Computed values

Formula	Case	Functional	Remark	per-cell infrared absorption intensity for light polarized normal to the surface [km/mol]
α-cristobalite SiO2(101) surface with 4.9 single silanol groups per nm²	band of the Si-O stretch of OH bonded to Si (mixed with the bend of OH bonded to Si; motion of the slab's own bonds; the lower in wavenumber of 2 such; 2 modes per cell) at the reacting site after the step Ru(chd)(CO)3 → Ru(chd)(CO)2* + CO (chd = 1,3-cyclohexadiene), supercell cross-section 1.6 nm²	rev-vdW-DF2	not checked against measurements; the product may have lower forms	120